DFT (PBEsol) gives ordered Ga0.5Al0.5N (P3m1) a cell length a of 3.146 Å, a lattice parameter c of 5.096 Å, a ρ of 4.741 g/cc, an average nearest-neighbour interatomic distance of 1.909 Å, a distance from aluminum to the closest atom in its first coordination shell of 1.898 Å and a largest Al–ligand distance in the first coordination shell of 1.906 Å.